First-principles data

Within MACE-MPA-0 (machine-learned potential), monoclinic Ga3InN2As2 in Pm, #6 (uniaxial strain ∥ [010]: -0.5%) is found to have a strain-induced change in total energy of 0.111 meV/atom and a longitudinal stress in uniaxial tension (+) or compression (−) of -0.379 GPa. Within DFT-r2SCAN, tetragonal ZrSiO4 in P4/nbm, #125 (applied [100]–[001] shear of +4.5%) (remark: doubtful) is found to have an effective mass of electrons of 2.08 mₑ. Within DFT-PBE, rhombohedral Fe2Co3Ni3 intermetallic in R-3m, #166 is found to have an E_form of 0.06 eV/atom. Zn3As2O8 in C2/c was studied in DFT-PBE, where its calculated min. direct gap equals 2.357 eV. Within DFT-PBEsol, hexagonal barium strontium titanium sulfide BaSrTi2S6 in P-6m2, #187 (remark: doubtful) is found to have a density of states N(E) averaged over approximately E_F ± 0.2 eV of 0.211 states/eV per atom. Cu2ZnSnS4 in Pmn21 was studied in DFT-HSE06, where its calculated E_g equals 1.28 eV. Within PET-MAD-S 1.6 (machine-learned potential), rock-salt MgSe is found to have a θ_D from the mean sound velocity of 402.3 K. Within DFT-PBE, a sheet of WTiMoS6 (-0.5% uniaxial strain in its plane, at right angles to a shortest lattice vector) is found to have a strain-induced change in total energy of 0.294 meV/atom and a uniaxial stress (tension positive) of -0.558 N/m. Within PET-OMAD-S (machine-learned potential), a sheet of YCl3 is found to have a lowest zone-center optical phonon frequency (negative if imaginary) of 49.43 cm-1. Within DFT (LDA), α-Ge3N4 ((0001)-plane biaxial strain: +0.5%) is found to have an a of 8.206 Å, a lattice parameter c of 5.884 Å, a mass density of 5.303 g/cc, a mean NN distance of 1.823 Å, a min. N–1NN distance of 1.816 Å and a maximum first-shell N–neighbour separation r_max of 1.840 Å. In the lab, unstrained Ge3N4 (α, P31c) shows a = 8.202, c = 5.941 Å and a density of 5.25 g/cm³. Within PBE+D3(BJ), trigonal WNbS3Te in P3m1, #156 ((0001)-plane biaxial strain: -3%) is found to have an a of 3.131 Å, a lattice parameter c of 12.99 Å, a mass density of 7.537 g/cc, a mean NN distance of 2.494 Å, a min. Te–1NN distance of 2.901 Å and a maximum first-shell Te–neighbour separation r_max of 2.901 Å. orthorhombic magnesium lead zirconium oxide MgPbZr2O6 in Pmm2, #25 was studied in DFT-PBEsol, where its effective mass of electrons equals 0.55 mₑ.